ZrRu4Al3 in P4/mmm was studied in r2SCAN meta-GGA, where its energy of the highest-frequency phonon mode equals 44 meV.

ordered Hf0.5Ti0.5N in R-3m was studied in r2SCAN meta-GGA, where its energy of the highest-frequency phonon mode equals 70 meV.